formula, space group, system, theory, remark, result
wurtzite BP, -, uniaxially strained by +2% along [11-20], r²SCAN, -, "energy relative to the unstrained cell 5.770 meV/atom; uniaxial stress, positive in tension 7.981 GPa"
rhombohedral Lu2MgGeO6, "R3, No. 146", (0001)-plane biaxial strain: -1.2%, r²SCAN, -, "energy relative to the unstrained cell 4.076 meV/atom; mean in-plane stress, positive in tension -4.960 GPa"
orthorhombic Cd3MgSeTe3, "Pmm2, No. 25", uniaxially strained by -1% along [010], r²SCAN, -, "energy relative to the unstrained cell 0.427 meV/atom; uniaxial stress, positive in tension -0.419 GPa"
Hf2SnS4TeSe, Cm, +2.25% shear strain between [100] and [010], rVV10, doubtful, energy relative to the unstrained cell 0.402 meV/atom
LiHfIrGe, F-43m, +3% shear strain between [001] and [110], PET-MAD-S 1.6 (machine-learned potential), -, energy relative to the unstrained cell 3.572 meV/atom; shear stress 2.549 GPa
HfS3, P21/m, +3% uniaxial strain along [010], rVV10, -, "energy relative to the unstrained cell 7.821 meV/atom; uniaxial stress, positive in tension 3.911 GPa"
tetragonal CdS, "P42/mnm, No. 136", uniaxially strained by -3.6% along [110], PET-MAD-S 1.6 (machine-learned potential), -, "energy relative to the unstrained cell 3.962 meV/atom; uniaxial stress, positive in tension -1.327 GPa"
trigonal ordered GaP0.5As0.5, "P3m1, No. 156", +3.38% [11-20]/[1-100] shear strain, MACE-MPA-0+D3(BJ) (machine-learned potential), -, energy relative to the unstrained cell 2.771 meV/atom; shear stress 1.210 GPa
rhombohedral Cd4MgS2Se3, "R3m, No. 160", "-4.5% [0001] uniaxial strain, lateral dimensions fixed", r²SCAN, -, "energy relative to the unstrained cell 15.22 meV/atom; uniaxial stress, positive in tension -4.057 GPa"
cubic diamond (C), -, "+2.4% [111] uniaxial strain, lateral dimensions fixed", GFN1-xTB (tight binding), -, "energy relative to the unstrained cell 12.65 meV/atom; uniaxial stress, positive in tension 29.69 GPa"
KTlCu4Nb2S8, Pm, -1% biaxial strain in the (100) plane, MACE-MPA-0 (machine-learned potential), -, "energy relative to the unstrained cell 0.700 meV/atom; mean in-plane stress, positive in tension -0.463 GPa"
CaIrSn, P4/nmm, -1.5% biaxial strain in the (001) plane, PET-OMat-S (machine-learned potential), -, "energy relative to the unstrained cell 4.964 meV/atom; mean in-plane stress, positive in tension -2.243 GPa"
AlB2-type YSi2, -, uniaxially strained by +3.6% along [1-100], HSE06, doubtful, energy relative to the unstrained cell -13.98 meV/atom
tetragonal TiPbO3, -, (110)-plane biaxial strain: +4.5%, LDA, -, "energy relative to the unstrained cell 30.72 meV/atom; mean in-plane stress, positive in tension 8.415 GPa"
orthorhombic TeO2, "Fdd2, No. 43", uniaxially strained by +2% along [010], r²SCAN, -, "energy relative to the unstrained cell 2.156 meV/atom; uniaxial stress, positive in tension 2.287 GPa"
trigonal SnSi5, "P3m1, No. 156", (0001)-plane biaxial strain: +3%, GFN1-xTB (tight binding), -, "energy relative to the unstrained cell 18.28 meV/atom; mean in-plane stress, positive in tension 3.887 GPa"
tetragonal BiCu2LaO2Se2, "P4mm, No. 99", (100)-plane biaxial strain: +1%, PBEsol, -, "energy relative to the unstrained cell 1.583 meV/atom; mean in-plane stress, positive in tension 1.463 GPa"
KAuSe2, P4/mbm, -1% biaxial strain in the (100) plane, LDA, -, "energy relative to the unstrained cell 1.189 meV/atom; mean in-plane stress, positive in tension -0.732 GPa"
tetragonal AlInNi2Pt2Ti2, "P-4m2, No. 115", "+1% [001] uniaxial strain, lateral dimensions fixed", SevenNet-0 (machine-learned potential), -, "energy relative to the unstrained cell 0.849 meV/atom; uniaxial stress, positive in tension 1.801 GPa"
monoclinic ZrSe2Br2, "C2/m, No. 12", (001)-plane biaxial strain: -3.6%, r²SCAN+D3(BJ), -, "energy relative to the unstrained cell 22.14 meV/atom; mean in-plane stress, positive in tension -3.782 GPa"
tetragonal ordered Hg0.5Zn0.5Te, "P-4m2, No. 115", (001)-plane biaxial strain: -1.5%, Stillinger-Weber (force field), -, "energy relative to the unstrained cell 2.713 meV/atom; mean in-plane stress, positive in tension -0.922 GPa"
tetragonal ordered In0.5Al0.5P, "P-4m2, No. 115", (001)-plane biaxial strain: +2%, r²SCAN, -, "energy relative to the unstrained cell 6.315 meV/atom; mean in-plane stress, positive in tension 2.175 GPa"
CsKWO2F4, Cm, +3% biaxial strain in the (001) plane, rev-vdW-DF2, -, "energy relative to the unstrained cell 4.921 meV/atom; mean in-plane stress, positive in tension 1.427 GPa"
YScO4, Cm, +1% biaxial strain in the (010) plane, LDA, -, "energy relative to the unstrained cell 1.601 meV/atom; mean in-plane stress, positive in tension 2.348 GPa"